DFT results

With r2SCAN, we obtain for a neutral Ir vacancy in Ta2NbIr (Fm-3m) (32-atom cell) an average nearest-neighbor outward relaxation at the defect site of -0.046 Å and a maximum change in position of a host atom of 0.046 Å.
Calculations on a neutral Ti vacancy in CaTiB4C4 (P4/m) (40-atom cell) with PBEsol yield an average nearest-neighbor outward relaxation at the defect site of 0.031 Å and a maximum change in position of a host atom of 0.271 Å.